compound, space group, method, result
triclinic MoSBr, No. 2, r2SCAN+rVV10, mass per unit volume 5.47 g/cc; formation energy with respect to competing phases 94 meV per atom; E_coh per atom 4.35 eV per atom
rhombohedral BaNi(CO3)2, No. 148, r²SCAN, mass per unit volume 4.29 g/cc; E_coh per atom 5.79 eV per atom
tetragonal BaZn2As2, -, PBE, mass per unit volume 5.92 g/cc; formation energy with respect to competing phases 30 meV per atom; E_coh per atom 2.67 eV per atom; N(EF) 0.04 per eV per atom
cubic CaTe2, No. 205, r²SCAN, mass per unit volume 4.51 g/cc; formation energy with respect to competing phases 71 meV per atom; E_coh per atom 3.42 eV per atom